Cs4Y3NpTe8 [#166] / r2SCAN+rVV10 / occupation n_5s per Te atom 1.7 / mean energy of the filled tellurium 5s states measured from the valence band edge -10.72 eV / occupation n_5p per Te atom 4.8 / mean energy of the filled tellurium 5p states measured from the valence band edge -2.18 eV
ZnZrF6 [R-3] / r2SCAN / electron effective mass in the ab plane 4.8 m0 / electron effective mass along the c axis 5.6 m0
Cs3AgPo [P63/m] / r2SCAN+rVV10 / small-sphere absorption in water over the 400–700 nm range 8.7 μm²/μm³ / small-sphere absorption in water over the 700–1350 nm range 11 μm²/μm³
Sc2MgPd4Al [R-3m] / r2SCAN / Drude plasma frequency 5.75 eV / root mean square (RMS) electron velocity on the Fermi surface 6.39 ×10⁵ m/s / interconnect figure of merit ρλ 9.84 ×10⁻¹⁶ Ω m² / lowest plasma frequency ωp 5.74 eV / largest principal plasma frequency 5.76 eV / electrical resistivity times electron mean free path (ρ·λ) for transport along the best axis 9.79 ×10⁻¹⁶ Ω m²
gamma′-TaCo3 / r2SCAN / elastic stiffness C11 295 GPa / elastic stiffness C12 230 GPa / elastic stiffness C44 175 GPa
C14H28N4O18S2V2 [#2] / r2SCAN+rVV10 / elastic stiffness C24 0.2 GPa / elastic stiffness C25 5.7 GPa / elastic stiffness C26 3.3 GPa / elastic stiffness C34 0.4 GPa / elastic stiffness C35 3.1 GPa / elastic stiffness C36 5.8 GPa
Zr5Bi3P [#193] / r2SCAN / unscreened free-carrier plasma energy ħω_p 2.57 eV / minimum unscreened plasma energy over polarizations 2.14 eV / lowest plasmon frequency 17.38 eV / percentage of solar radiation absorbed by an opaque slab 44 % / visible light transmittance of a 10 nm film 22 % / width of the energy range where the principal components of Re ε differ in sign 0.00 eV
La4ScTe5 [#166] / r2SCAN+rVV10 / calculated Eg (with SOC) 0.00 eV
Ag2Zn [#139] / r2SCAN / interband ε2 at 0.5 eV 26 / interband ε2 at 0.75 eV 21 / interband ε2 at 1 eV 9.9 / interband ε2 at 1.25 eV 7.8 / interband ε2 at 1.5 eV 3.2 / interband ε2 at 2 eV 1.6
Sc3PtAg2 [#65] / r2SCAN / width of the energy range where the principal components of Re ε differ in sign 0.00 eV / average interband contribution to Im(ε) in the 800–2500 nm range 19
MnZn2Al [#123] / r2SCAN / R(450 nm) 50 % / R(550 nm) 57 % / R(633 nm) 57 % / R(650 nm) 58 %
Ti3RhN [#63] / r2SCAN / interband ε2 at 0.5 eV 63 / interband ε2 at 0.75 eV 57 / interband ε2 at 1 eV 45 / interband ε2 at 1.25 eV 40 / interband ε2 at 1.5 eV 29 / interband ε2 at 2 eV 24